Compound & Case & Method & Remark & Result \\
\hline
clean (2 × 1) Si(001) surface & band of the symmetric Si-H stretch of SiH2 bonded to C and Ge (one mode per cell) at the reacting site after the step SiH3CH3(g) → SiH2CH3* + H* (at neighbouring atoms of two dimers in one row (bare Si and bare Ge)), cell area 2.4 nm² & r2SCAN+rVV10 & the product may have lower forms & harmonic vibrational frequency 2201 cm^-1; ν$_{anh}$ (Morse estimate) 2124 cm^-1; vibrational wavenumber in the harmonic approximation with hydrogen exchanged for deuterium 1575 cm^-1 \\
SiO$_{2}$(101) (α-cristobalite, 4.9 single silanols/nm²) & band of the rock of CH3 bonded to In (mixed with the motion of the slab's own bonds; 4 modes per cell) at the reacting site after the step O-H* + InMe3 → O-InMe2* + CH4, cell area 1.6 nm² & r2SCAN+rVV10 & such values missed their lab check in r2SCAN+rVV10; the product may have lower forms; less sure, as it couples to atoms that were held & intensity-weighted ⟨ν̃_harm⟩ 708 cm^-1; vibrational wavenumber in the harmonic approximation with hydrogen exchanged for deuterium 540 cm^-1 \\